Calculated properties

PBEsol+DMFT predicts that a neutral vanadium vacancy in RhSbV (F-43m) (24-atom simulation cell) has a maximum dynamically screened moment of a d shell in the paramagnetic state of 0.719 μ_B and a maximum instantaneous local moment of a d shell of 2.054 μ_B.